Relaxed structures from a DFT study of HCO adsorbed on Ru(10-15) precovered with 2.4 Me-amd per nm²

They can include metastable forms and reference structures, such as a clean host or a free molecule. Learned potentials proposed many of the starting structures, and made any amorphous part.

A slab (C17H37N8ORu100), relaxed in rev-vdW-DF2 with the first 50 atoms held:
163
Lattice="14.2115 0 0 -6.4626 11.9131 0 0 0 25" pbc="T T F"
Ru 7.378 0.919 6
Ru 6.086 3.301 6
Ru 4.793 5.684 6
Ru 3.501 8.067 6
Ru 2.208 10.449 6
Ru 0.273 0.148 6.134
Ru -1.02 2.53 6.134
Ru -2.312 4.913 6.134
Ru -3.605 7.296 6.134
Ru -4.897 9.678 6.134
Ru 4.793 1.058 6.803
Ru 3.501 3.441 6.803
Ru 2.208 5.824 6.803
Ru 0.916 8.206 6.803
Ru -0.377 10.589 6.803
Ru 11.899 0.287 6.937
Ru 10.607 2.67 6.937
Ru 9.314 5.053 6.937
Ru 8.022 7.435 6.937
Ru 6.729 9.818 6.937
Ru 2.208 1.198 7.607
Ru 0.916 3.581 7.607
Ru -0.377 5.963 7.607
Ru -1.669 8.346 7.607
Ru -2.962 10.729 7.607
Ru 9.314 0.427 7.741
Ru 8.022 2.81 7.741
Ru 6.729 5.192 7.741
Ru 5.437 7.575 7.741
Ru 4.144 9.957 7.741
Ru -0.377 1.338 8.411
Ru -1.669 3.72 8.411
Ru -2.962 6.103 8.411
Ru -4.254 8.485 8.411
Ru -5.547 10.868 8.411
Ru 6.729 0.567 8.544
Ru 5.437 2.949 8.544
Ru 4.144 5.332 8.544
Ru 2.852 7.714 8.544
Ru 1.559 10.097 8.544
Ru 11.25 1.477 9.214
Ru 9.957 3.86 9.214
Ru 8.665 6.242 9.214
Ru 7.372 8.625 9.214
Ru 6.08 11.008 9.214
Ru 4.144 0.706 9.348
Ru 2.852 3.089 9.348
Ru 1.559 5.471 9.348
Ru 0.267 7.854 9.348
Ru -1.026 10.237 9.348
Ru 8.653 1.609 10.009
Ru 7.36 3.999 10.007
Ru 6.082 6.388 10.004
Ru 4.789 8.763 10.02
Ru 3.479 11.137 10.015
Ru 1.571 0.856 10.127
Ru 0.28 3.225 10.118
Ru -1.013 5.621 10.125
Ru -2.308 8.008 10.147
Ru -3.591 10.371 10.132
Ru 6.093 1.769 10.777
Ru 4.777 4.149 10.781
Ru 3.496 6.529 10.769
Ru 2.196 8.899 10.766
Ru 0.915 11.296 10.792
Ru 13.177 0.988 10.944
Ru 11.895 3.363 10.944
Ru 10.612 5.722 10.912
Ru 9.294 8.152 10.943
Ru 7.988 10.51 10.958
Ru 3.479 1.884 11.65
Ru 2.18 4.272 11.648
Ru 0.89 6.657 11.647
Ru -1.677 11.412 11.642
Ru 10.624 1.076 11.725
Ru 9.288 3.568 11.716
Ru 7.986 5.877 11.718
Ru 6.694 8.266 11.729
Ru -0.392 9.048 11.657
Ru 5.395 10.645 11.715
Ru -0.393 4.411 12.328
Ru -1.71 6.755 12.338
Ru -4.31 11.59 12.316
Ru 0.848 2.007 12.36
Ru -3.033 9.146 12.423
Ru 6.64 3.672 12.487
Ru 5.37 6.002 12.467
Ru 4.052 8.391 12.477
Ru 2.783 10.703 12.481
Ru 8.041 1.286 12.625
Ru 12.586 2.236 13.124
Ru 11.33 4.564 13.116
Ru 9.957 6.903 13.081
Ru 7.429 11.734 13.124
C 9.79 2.208 13.193
Ru 4.163 3.827 13.217
Ru 8.679 9.353 13.18
Ru 5.419 1.406 13.278
Ru 2.886 6.179 13.298
Ru 1.552 8.525 13.297
Ru 0.3 10.984 13.293
H 7.074 2.3 13.775
O 10.532 2.661 14.171
H -3.523 11.574 14.352
N -3.763 9.475 14.577
H 7.789 6.948 14.725
N 7.364 9.001 14.808
H -0.849 8.753 14.891
N 6.754 11.238 14.968
N -3.892 7.213 15.066
H 6.092 7.305 15.054
N 1.035 7.899 15.182
C -3.546 10.806 15.152
N 5.324 1.07 15.314
N 2.774 6.368 15.343
C 7.129 7.633 15.267
H 2.448 10.438 15.254
N 0.643 11.501 15.28
H 12.972 1.351 15.431
H 3.492 2.066 15.398
H 10.133 5.163 15.424
C 6.614 9.954 15.359
H 11.449 0.425 15.487
C -3.728 8.452 15.493
H 4.46 5.161 15.574
H -2.559 10.881 15.636
C 12.529 0.378 15.712
C -0.266 8.312 15.712
C 1.778 7.056 15.917
H 4.844 8.878 15.868
H -4.348 11.091 15.856
C 1.871 11.065 15.947
C 6.305 0.425 15.958
C 10.342 6.083 15.991
C 4.325 1.818 16.073
H -0.83 7.446 16.101
H 8.963 0.014 16.234
C 3.669 5.598 16.203
H 7.32 7.525 16.354
C 5.55 9.569 16.361
H 4.73 2.764 16.476
H -2.885 5.968 16.477
H -0.178 9.073 16.51
H 3.142 4.774 16.717
H 4.98 10.431 16.717
H 12.674 0.272 16.803
H 9.563 6.173 16.769
H 3.909 1.228 16.911
H 1.667 10.462 16.853
H 4.16 6.231 16.967
C -3.558 8.765 16.956
H -2.665 9.383 17.131
H 5.973 9.042 17.231
H -4.423 9.345 17.318
C 6.568 0.666 17.424
C 1.481 6.851 17.383
H 7.534 1.184 17.543
H 1.022 5.861 17.549
H -3.472 7.858 17.561
H 0.8 7.612 17.775
H 5.797 1.284 17.891
H 2.405 6.88 17.975
H 0.181 11.633 17.982

A slab (C17H37N8ORu100), relaxed in rev-vdW-DF2 with the first 50 atoms held:
163
Lattice="14.2115 0 0 -6.4626 11.9131 0 0 0 25" pbc="T T F"
Ru 7.378 0.919 6
Ru 6.086 3.301 6
Ru 4.793 5.684 6
Ru 3.501 8.067 6
Ru 2.208 10.449 6
Ru 0.273 0.148 6.134
Ru -1.02 2.53 6.134
Ru -2.312 4.913 6.134
Ru -3.605 7.296 6.134
Ru -4.897 9.678 6.134
Ru 4.793 1.058 6.803
Ru 3.501 3.441 6.803
Ru 2.208 5.824 6.803
Ru 0.916 8.206 6.803
Ru -0.377 10.589 6.803
Ru 11.899 0.287 6.937
Ru 10.607 2.67 6.937
Ru 9.314 5.053 6.937
Ru 8.022 7.435 6.937
Ru 6.729 9.818 6.937
Ru 2.208 1.198 7.607
Ru 0.916 3.581 7.607
Ru -0.377 5.963 7.607
Ru -1.669 8.346 7.607
Ru -2.962 10.729 7.607
Ru 9.314 0.427 7.741
Ru 8.022 2.81 7.741
Ru 6.729 5.192 7.741
Ru 5.437 7.575 7.741
Ru 4.144 9.957 7.741
Ru -0.377 1.338 8.411
Ru -1.669 3.72 8.411
Ru -2.962 6.103 8.411
Ru -4.254 8.485 8.411
Ru -5.547 10.868 8.411
Ru 6.729 0.567 8.544
Ru 5.437 2.949 8.544
Ru 4.144 5.332 8.544
Ru 2.852 7.714 8.544
Ru 1.559 10.097 8.544
Ru 11.25 1.477 9.214
Ru 9.957 3.86 9.214
Ru 8.665 6.242 9.214
Ru 7.372 8.625 9.214
Ru 6.08 11.008 9.214
Ru 4.144 0.706 9.348
Ru 2.852 3.089 9.348
Ru 1.559 5.471 9.348
Ru 0.267 7.854 9.348
Ru -1.026 10.237 9.348
Ru 8.667 1.621 9.997
Ru 7.369 3.998 10.012
Ru 6.085 6.387 10.007
Ru 4.789 8.765 10.02
Ru 3.485 11.149 10.018
Ru 1.569 0.857 10.125
Ru 0.281 3.225 10.116
Ru -1.013 5.623 10.123
Ru -2.308 8.007 10.145
Ru -3.591 10.371 10.129
Ru 6.079 1.766 10.78
Ru 4.784 4.149 10.782
Ru 3.499 6.527 10.77
Ru 2.197 8.902 10.764
Ru 0.911 11.29 10.799
Ru 13.177 0.991 10.946
Ru 11.893 3.364 10.942
Ru 10.612 5.723 10.915
Ru 9.294 8.151 10.945
Ru 7.986 10.511 10.958
Ru 3.487 1.885 11.649
Ru 2.179 4.27 11.646
Ru 0.892 6.656 11.642
Ru -1.677 11.411 11.646
Ru 7.992 5.874 11.724
Ru 6.694 8.267 11.732
Ru -0.393 9.05 11.654
Ru 5.395 10.651 11.719
Ru 10.612 1.087 11.764
Ru 9.284 3.554 11.76
Ru -0.387 4.415 12.321
Ru -1.704 6.765 12.335
Ru -4.31 11.591 12.313
Ru 0.859 2.009 12.356
Ru -3.031 9.15 12.421
Ru 7.974 1.262 12.514
Ru 6.624 3.648 12.477
Ru 5.375 6.009 12.469
Ru 4.054 8.389 12.476
Ru 2.787 10.695 12.478
Ru 12.587 2.241 13.12
Ru 11.337 4.568 13.112
Ru 9.965 6.908 13.086
Ru 7.432 11.738 13.125
Ru 4.178 3.819 13.212
Ru 8.683 9.358 13.178
Ru 5.422 1.407 13.277
C 9.809 2.242 13.29
Ru 2.886 6.175 13.295
Ru 1.549 8.516 13.293
Ru 0.299 10.99 13.298
H 8.918 1.788 14.002
O 10.718 2.749 14.177
H -3.524 11.606 14.333
N -3.738 9.502 14.566
H 7.797 6.954 14.73
N 7.381 9.008 14.816
H -0.848 8.752 14.887
H 6.099 7.319 15.044
N 6.792 11.25 14.985
N -3.877 7.242 15.069
C -3.508 10.836 15.132
N 1.034 7.895 15.179
N 5.461 1.185 15.315
N 2.779 6.373 15.342
C 7.135 7.64 15.268
H 2.415 10.318 15.258
N 0.688 11.506 15.28
H 3.658 2.229 15.45
H 10.139 5.198 15.447
C 6.645 9.967 15.376
H 13.062 1.362 15.471
C -3.704 8.484 15.488
H 11.524 0.466 15.558
H 4.479 5.189 15.576
H -2.501 10.922 15.576
C -0.264 8.316 15.709
C 12.608 0.396 15.756
C 6.435 0.511 15.945
C 1.781 7.059 15.916
H 4.879 8.895 15.905
C 1.908 11.022 15.93
H -4.283 11.118 15.866
C 10.353 6.121 16.005
C 4.509 1.969 16.099
H -0.83 7.455 16.107
H 2.608 11.853 16.143
C 3.684 5.619 16.204
H 7.315 7.528 16.356
C 5.588 9.59 16.388
H 4.949 2.911 16.472
H -2.872 6.003 16.488
H -0.171 9.083 16.501
H 3.169 4.791 16.724
H 5.021 10.456 16.74
H 12.776 0.274 16.842
H 9.579 6.224 16.786
C -3.528 8.804 16.948
H 1.699 10.494 16.88
H 4.108 1.398 16.957
H 4.168 6.261 16.964
H -2.652 9.449 17.113
H 6.016 9.07 17.26
H -4.407 9.358 17.318
C 6.767 0.798 17.39
C 1.491 6.859 17.384
H 7.795 1.189 17.462
H 1.066 5.857 17.562
H -3.41 7.902 17.554
H 6.096 1.538 17.833
H 0.788 7.603 17.77
H 2.416 6.925 17.974
H 0.269 11.796 18.001

A slab (C17H37N8ORu100), relaxed in rev-vdW-DF2 with the first 50 atoms held:
163
Lattice="14.2115 0 0 -6.4626 11.9131 0 0 0 25" pbc="T T F"
Ru 7.378 0.919 6
Ru 6.086 3.301 6
Ru 4.793 5.684 6
Ru 3.501 8.067 6
Ru 2.208 10.449 6
Ru 0.273 0.148 6.134
Ru -1.02 2.53 6.134
Ru -2.312 4.913 6.134
Ru -3.605 7.296 6.134
Ru -4.897 9.678 6.134
Ru 4.793 1.058 6.803
Ru 3.501 3.441 6.803
Ru 2.208 5.824 6.803
Ru 0.916 8.206 6.803
Ru -0.377 10.589 6.803
Ru 11.899 0.287 6.937
Ru 10.607 2.67 6.937
Ru 9.314 5.053 6.937
Ru 8.022 7.435 6.937
Ru 6.729 9.818 6.937
Ru 2.208 1.198 7.607
Ru 0.916 3.581 7.607
Ru -0.377 5.963 7.607
Ru -1.669 8.346 7.607
Ru -2.962 10.729 7.607
Ru 9.314 0.427 7.741
Ru 8.022 2.81 7.741
Ru 6.729 5.192 7.741
Ru 5.437 7.575 7.741
Ru 4.144 9.957 7.741
Ru -0.377 1.338 8.411
Ru -1.669 3.72 8.411
Ru -2.962 6.103 8.411
Ru -4.254 8.485 8.411
Ru -5.547 10.868 8.411
Ru 6.729 0.567 8.544
Ru 5.437 2.949 8.544
Ru 4.144 5.332 8.544
Ru 2.852 7.714 8.544
Ru 1.559 10.097 8.544
Ru 11.25 1.477 9.214
Ru 9.957 3.86 9.214
Ru 8.665 6.242 9.214
Ru 7.372 8.625 9.214
Ru 6.08 11.008 9.214
Ru 4.144 0.706 9.348
Ru 2.852 3.089 9.348
Ru 1.559 5.471 9.348
Ru 0.267 7.854 9.348
Ru -1.026 10.237 9.348
Ru 8.675 1.615 10.027
Ru 7.371 4.002 10.013
Ru 6.094 6.392 10.028
Ru 4.789 8.771 10.023
Ru 3.501 11.148 10.025
Ru 1.568 0.862 10.147
Ru 0.278 3.225 10.12
Ru -1.013 5.627 10.118
Ru -2.308 8.001 10.125
Ru -3.604 10.381 10.13
Ru 6.082 1.757 10.759
Ru 4.783 4.142 10.788
Ru 3.496 6.528 10.769
Ru 2.194 8.904 10.767
Ru 0.907 11.293 10.783
Ru 11.861 3.365 10.938
Ru 10.591 5.751 10.939
Ru 9.307 8.117 10.948
Ru 8.013 10.507 10.926
Ru 13.181 0.973 10.951
Ru 3.482 1.887 11.65
Ru 2.188 4.271 11.639
Ru 0.898 6.656 11.639
Ru -0.39 9.035 11.647
Ru 9.281 3.502 11.721
Ru 8.004 5.867 11.722
Ru -1.695 11.408 11.653
Ru 10.585 1.12 11.75
Ru 6.672 8.229 11.779
Ru 5.381 10.628 11.82
Ru -0.431 4.446 12.296
Ru -1.729 6.778 12.34
Ru -4.262 11.536 12.34
Ru 0.884 2.062 12.398
Ru -3.009 9.17 12.357
Ru 7.96 1.257 12.469
Ru 6.661 3.602 12.477
Ru 5.362 5.974 12.472
Ru 4.02 8.38 12.482
Ru 2.762 10.745 12.478
Ru 12.614 2.207 13.11
Ru 11.266 4.595 13.118
Ru 10.045 6.948 13.142
Ru 8.718 9.366 13.071
Ru 7.367 11.689 13.13
Ru 4.188 3.811 13.219
Ru 5.431 1.409 13.282
Ru 2.878 6.162 13.292
Ru 1.536 8.506 13.295
Ru 0.296 10.991 13.294
C 6.099 10.135 13.727
O 6.782 8.926 13.826
H -0.038 4.628 14.326
N 0.048 2.493 14.556
H 5.478 10.301 14.631
N 10.345 4.243 14.91
H -0.865 8.755 14.911
H 11.221 2.334 15.03
N 9.454 6.383 15.014
N 0.055 0.244 15.135
H 9.453 2.312 15.103
C 0.266 3.852 15.067
N 1.02 7.887 15.183
N 5.372 1.08 15.298
H 1.329 4.057 15.276
N 2.779 6.376 15.336
H 2.454 10.383 15.271
N 0.686 11.505 15.275
H 3.468 1.914 15.358
C 10.345 2.88 15.434
C 0.268 1.495 15.48
C 9.491 5.121 15.46
H 9.102 8.372 15.519
H 4.504 5.223 15.565
H 7.638 7.364 15.589
C -0.275 8.313 15.725
H 7.594 10.164 15.73
C 8.722 7.376 15.799
C 6.347 0.428 15.949
C 1.787 7.069 15.919
H -0.357 4.065 15.957
C 1.899 11.043 15.951
C 4.296 1.713 16.054
H -0.847 7.455 16.119
C 7.995 11.101 16.125
H 8.089 3.697 16.227
C 3.734 5.685 16.2
H 2.56 11.887 16.22
H -5.144 10.941 16.34
H 4.604 2.676 16.503
H 10.415 2.86 16.537
C 8.537 4.654 16.535
H -0.173 9.078 16.516
H 7.723 5.369 16.684
H 1.512 2.646 16.819
H 3.256 4.888 16.801
H 3.912 1.053 16.853
C 0.743 1.864 16.864
H 4.241 6.381 16.894
H 8.896 7.25 16.882
H 1.675 10.47 16.869
H 7.47 11.32 17.071
C 6.582 0.657 17.423
H 1.164 1.004 17.392
C 1.544 6.901 17.4
H -0.089 2.264 17.468
H 9.041 4.491 17.503
H 7.606 1.029 17.584
H 1.235 5.868 17.633
H 5.887 1.39 17.842
H 0.771 7.581 17.769
H 2.468 7.093 17.964
H 0.027 11.634 17.996

A slab (C17H37N8ORu100), relaxed in rev-vdW-DF2 with the first 50 atoms held:
163
Lattice="14.2115 0 0 -6.4626 11.9131 0 0 0 25" pbc="T T F"
Ru 7.378 0.919 6
Ru 6.086 3.301 6
Ru 4.793 5.684 6
Ru 3.501 8.067 6
Ru 2.208 10.449 6
Ru 0.273 0.148 6.134
Ru -1.02 2.53 6.134
Ru -2.312 4.913 6.134
Ru -3.605 7.296 6.134
Ru -4.897 9.678 6.134
Ru 4.793 1.058 6.803
Ru 3.501 3.441 6.803
Ru 2.208 5.824 6.803
Ru 0.916 8.206 6.803
Ru -0.377 10.589 6.803
Ru 11.899 0.287 6.937
Ru 10.607 2.67 6.937
Ru 9.314 5.053 6.937
Ru 8.022 7.435 6.937
Ru 6.729 9.818 6.937
Ru 2.208 1.198 7.607
Ru 0.916 3.581 7.607
Ru -0.377 5.963 7.607
Ru -1.669 8.346 7.607
Ru -2.962 10.729 7.607
Ru 9.314 0.427 7.741
Ru 8.022 2.81 7.741
Ru 6.729 5.192 7.741
Ru 5.437 7.575 7.741
Ru 4.144 9.957 7.741
Ru -0.377 1.338 8.411
Ru -1.669 3.72 8.411
Ru -2.962 6.103 8.411
Ru -4.254 8.485 8.411
Ru -5.547 10.868 8.411
Ru 6.729 0.567 8.544
Ru 5.437 2.949 8.544
Ru 4.144 5.332 8.544
Ru 2.852 7.714 8.544
Ru 1.559 10.097 8.544
Ru 11.25 1.477 9.214
Ru 9.957 3.86 9.214
Ru 8.665 6.242 9.214
Ru 7.372 8.625 9.214
Ru 6.08 11.008 9.214
Ru 4.144 0.706 9.348
Ru 2.852 3.089 9.348
Ru 1.559 5.471 9.348
Ru 0.267 7.854 9.348
Ru -1.026 10.237 9.348
Ru 8.665 1.615 9.99
Ru 7.364 3.996 10.025
Ru 6.082 6.388 10.021
Ru 4.797 8.767 10.021
Ru 3.486 11.153 10.011
Ru 1.572 0.849 10.132
Ru 0.277 3.23 10.122
Ru -1.014 5.613 10.123
Ru -2.301 8 10.126
Ru -3.605 10.378 10.117
Ru 6.088 1.766 10.78
Ru 4.778 4.142 10.773
Ru 3.491 6.525 10.783
Ru 2.21 8.905 10.758
Ru 0.905 11.287 10.802
Ru 11.889 3.371 10.94
Ru 9.301 8.124 10.939
Ru 8.002 10.517 10.947
Ru 13.176 1.003 10.952
Ru 10.597 5.743 10.953
Ru 3.49 1.887 11.649
Ru 2.191 4.264 11.646
Ru -1.693 11.417 11.643
Ru 9.281 3.555 11.731
Ru 7.982 5.882 11.727
Ru 0.896 6.646 11.651
Ru 6.707 8.268 11.735
Ru -0.388 9.039 11.654
Ru 5.404 10.655 11.713
Ru 10.629 1.088 11.766
Ru 0.884 2.001 12.344
Ru -0.404 4.413 12.332
Ru -1.715 6.783 12.348
Ru -2.984 9.153 12.333
Ru -4.304 11.556 12.338
Ru 7.971 1.25 12.546
Ru 6.59 3.636 12.491
Ru 5.377 5.98 12.47
Ru 4.087 8.404 12.467
Ru 2.781 10.709 12.484
Ru 11.315 4.58 13.122
Ru 10.006 6.987 13.132
Ru 8.779 9.337 13.149
Ru 7.392 11.739 13.131
Ru 12.64 2.211 13.204
Ru 0.305 10.949 13.224
Ru 5.436 1.406 13.295
C 9.769 2.242 13.262
Ru 4.136 3.752 13.307
Ru 2.897 6.229 13.294
Ru 1.549 8.553 13.287
H 8.884 1.714 14.005
O 10.611 2.805 14.151
H 6.326 9.533 14.775
H 8.824 4.896 14.903
H 1.823 4.36 14.959
N 6.624 11.591 15.03
N 3.478 3.084 15.138
N 9.35 6.91 15.072
N 9.195 9.217 15.178
N 5.089 1.416 15.305
N 13.033 1.979 15.258
H 5.046 5.653 15.287
N 3.25 6.73 15.278
N 1.435 8.171 15.29
H -0.482 8.99 15.325
H -4.734 11.287 15.276
H -0.89 4.029 15.497
C 6.12 10.309 15.522
H 6.783 0.245 15.629
C 2.197 3.587 15.64
H 1.443 2.78 15.666
C 9.074 5.615 15.694
H 5.023 10.342 15.668
C 12.887 0.772 15.794
C 4.052 2.088 15.829
C 9.291 8.033 15.8
C -4.672 10.416 15.94
C 4.45 6.267 15.975
C 2.408 7.523 15.951
C 0.323 8.756 16.037
C -1.264 3.178 16.085
C 5.849 0.502 16.154
H 9.949 5.221 16.244
H 5.078 7.114 16.308
H -3.639 10.355 16.334
H -1.162 11.477 16.35
H 11.905 3.405 16.374
H 8.211 5.668 16.381
H 6.598 10.005 16.472
H 0.609 9.691 16.551
H 2.285 4.03 16.65
H -0.086 8.049 16.781
H -5.356 10.589 16.791
H 4.206 5.644 16.855
H 2.428 1.386 17.046
H -0.65 3.101 16.999
H 6.127 0.963 17.119
C 12.466 0.585 17.231
C 3.476 1.703 17.171
H 11.465 0.124 17.26
C 9.386 7.991 17.305
C 2.591 7.708 17.438
H 4.022 0.882 17.642
H 3.594 8.115 17.642
H -3.901 8.494 17.632
H 9.408 6.967 17.687
H 12.415 1.531 17.776
H 8.546 8.525 17.776
H 6.686 11.818 17.764
H 3.469 2.56 17.863
H 1.855 8.395 17.863
H 2.523 6.747 17.972
